DFT (PBEsol) gives trigonal ordered CaGa<sub>0.5</sub>Al<sub>0.5</sub>Si [P3m1, #156] a London magnetic penetration depth of the defect-free crystal of 72 nm, a coherence length ξ of the defect-free superconductor of 47 nm, a superconducting gap anisotropy on the Fermi surface of 86 % and an electron–phonon coupling constant times mean square phonon energy of 226 meV².
DFT (PBEsol) predicts that cubic Li<sub>2</sub>As [Fm-3m, #225] has a London magnetic penetration depth of the defect-free crystal of 63 nm, a coherence length ξ of the defect-free superconductor of 48 nm, a superconducting gap anisotropy on the Fermi surface of 24 % and a superconducting thermodynamic critical field B<sub>c</sub> at T = 0 K of 77 mT.